compound	symmetry	system	theory	remark	result
aqueous conversion of [Cu(NO3)(H2O)3] (tetrahedral, singlet, ligand bound by 1 O) to [Cu(NO3)(H2O)2] (T-shaped, singlet, ligand bound by 1 O)	-	balanced by liquid water; ligand, in any protonation state: nitrate	PBE0-D3(BJ)/SMD//B3LYP-D4 with no outer waters	not checked against measurements	standard Gibbs energy change at 25 °C -4.0 kJ/mol
SiF2I* → SiFI* + F* on the Si-terminated (10-11) surface of hexagonal MoSi2	-	-	harmonic transition-state theory on RPBE//rev-vdW-DF2	the surface itself rearranges	log10 k_b (s⁻¹ per site, unit coverages) at 300 °C 10.3
amorphous SiO2 with 4.1×10¹⁴ OH/cm²	-	reaction O-H* + HfCl4 → O-HfCl3* + HCl at a full inhibitor layer of butyl(dimethylamino)dimethylsilane (bound by SiMe2(nBu)(NMe2) + H* → SiC6H15* + C2H7N; 2.1 per nm²), 1.45 nm² slab cell, gas phase at 10 Pa	transition-state theory on ωB97M-V//r2SCAN+rVV10	not checked against measurements; an unconfirmed saddle; one patch of a glass that a learned potential made; the slab has a lower form; with estimated vibrations	activation energy of the reaction from the adsorbed state, from the local Arrhenius slope at 250 °C 0.94 eV; base-10 logarithm of the unimolecular rate constant from the adsorbed state in s⁻¹ at 250 °C 4.0; log10 k_r (reverse reaction, k_r in s⁻¹) at 250 °C 11.5; log10 of the fraction of impinging molecules that react at 250 °C -4.0
hydroxylated monoclinic HfO2(-111), with 2.3 terminal OH and 2.3 bridging OH per nm²	-	surface Hf atom (bonded to 6 O, and to Cl of the adsorbate; 1.9 Å below the adsorbate-free surface's top heavy atom; one of 2 alike) beside the adsorbed product of the step O-H* + Si2Cl6 → O-Si(SiCl3)Cl2* + HCl (SiCl3 = trichlorosilyl), coverage 0.76 per nm²	PBEsol ΔSCF on r2SCAN+rVV10 geometries	its lab check passed, but had no case like this; the product may have lower forms; less sure, as electrons probably drifted into a level that the hole pulls down; less sure for a transition metal in a compound	binding energy offset of the hafnium 4f7/2 photoemission peak from the substrate's own peak 0.16 eV
Sr–Y pair (neutral atoms, isolated)	-	in the lowest electronic state located	scalar-relativistic r2SCAN	-	HOMO level at 1.3 Å separation -3.40 eV; HOMO level at 1.4 Å separation -3.22 eV; HOMO level at 1.5 Å separation -3.17 eV; HOMO level at 1.6 Å separation -2.96 eV; HOMO level at 1.8 Å separation -2.43 eV; HOMO level at 2 Å separation -2.26 eV
the gas-phase dissociative electron attachment e⁻ + SnMe3 → SnMe2 + CH3⁻	-	-	r2SCAN-D4//ωB97X-D3(BJ)	not checked against measurements	minimum energy thermochemically required for the reaction at 0 K 1.74 eV
3C-silicon carbide	No. 216	Fe at the C position, q = +2, spin moment 2 μB, Fe relaxed off-site into an interstitial-vacancy-like configuration, defect density 1e20 cm⁻³, without phonon-carrier scattering	r2SCAN + T-matrix and Boltzmann transport	this method missed its lab check on dopants that give free carriers; the defect's scattering is probably a little low; leaves out scattering by the defect's spin or reorientation; may not be converged in the phonon mesh	phonon heat conductivity at a temperature of 200 K 278 W/m·K; phonon heat conductivity at a temperature of 400 K 154 W/m·K; phonon heat conductivity at a temperature of 600 K 112 W/m·K
amorphous Al2O3 with 7.2×10¹⁴ OH/cm²	-	methanethiol adsorbed, 1.11 nm² slab cell, gas phase at 10 Pa	transition-state theory on HSE06-D3(BJ)//r2SCAN+rVV10	not checked against measurements; one patch of a glass that a learned potential made; the slab has a lower form	log10(equilibrium coverage) of the molecularly adsorbed species at 250 °C, as a fraction of sites and with reactions neglected -5.3